First-principles data

| compound | space group | method | elastic constant C33 [GPa] | elastic constant C44 [GPa] | Poisson's ratio (Hill average) | longitudinal speed of sound in a polycrystal [km/s] | transverse speed of sound in a polycrystal [km/s] | elastic Debye temperature [K] |
|---|---|---|---|---|---|---|---|---|
| LaZrSbO6 | P312 | PBEsol | 145.9 | 56.61 | 0.325 | 5.970 | 3.040 | 417.2 |